When a Ga atom (neighbours O at 1.85, 1.85 and 1.88 Å; H at 1.64 Å; nearest metal Ga at 3.03 Å; 1.64 Å from the defect) at an O vacancy holding two H (charge +2; as one H on metal and a hydroxyl; the missing O was bonded to 1 In, 1 Ga and 1 Zn; nearest metals Ga at 1.8 Å, In at 2.1 Å, Zn at 2.6 Å, Ga at 3.1 Å and Zn at 3.8 Å) in amorphous InGaZnO4 of low density (4.75 g/cm³) is calculated with HSE06 ΔSCF on r2SCAN geometries (remark: not checked against measurements; a learned potential made the glass; without the cell's charged background, about 0.2 eV higher per unit of positive charge), the core-level Ga 2p binding-energy shift (relative to its element's mean in the defect-free film) is 1.01 eV.